Computed values

* Ni6SiSb (P4/mmm): r²SCAN+rVV10 density of states within about 0.2 eV of the Fermi level 0.524 states/eV per atom
* Ca4TeSI2 (P2/m), lattice fixed to that of Ba4TeSI2: r²SCAN+SOC density of states within about 0.2 eV of the Fermi level 0.509 states/eV per atom